Calculated properties

Crystal, Space group, System, Theory, Remark, Surface energy per unit area [J/m^2]
PdNi3, "Pmmm, no. 47", "(110) surface, 4.1 Å slab", MEAM (force field), -, 1.51
Al4BiAs2Sb, "R3m, no. 160", "(11-20) surface, 8.5 Å slab", PBE, -, 0.46
LaNiBN, "P4/nmm, no. 129", "(001) surface, 7.4 Å slab", PET-OMat-S (machine-learned potential), -, 0.73
Co5Ge2Si3, "C2/m, no. 12", "(100) surface, 12.0 Å slab", PBEsol, -, 0.59
PbCl2-type ytterbium dihydride, -, "(110) surface, 4.4 Å slab", MACE-MPA-0+D3(BJ) (machine-learned potential), -, 1.28
WTa3O8, Cmmm, "(010) surface, 3.5 Å film", PET-OMat-S (machine-learned potential), -, 1.27
Nb2WMo2, R-3m, "(0001) surface, 9.2 Å film", LDA, doubtful: it includes the strain energy of another functional's geometry, 3.74
GaAlSb2, Cm, "(010) surface, 8.8 Å film", PET-MAD-S 1.6 (machine-learned potential), -, 0.62
diniobium carbide (Nb2C), "P-3m1, no. 164", "(10-10) surface, 10.8 Å slab", PBEsol, -, 3.35
CrTaO4, Cmmm, "(100) surface, 9.7 Å film", PET-OMat-S (machine-learned potential), -, 2.00
Zr3CN, "R-3, no. 148", "(0001) surface, 10.5 Å slab", PET-OMat-S (machine-learned potential), -, 2.62
InAlN2, "Pmn21, no. 31", "(100) surface, 8.2 Å slab", PET-MAD-S 1.6 (machine-learned potential), -, 1.65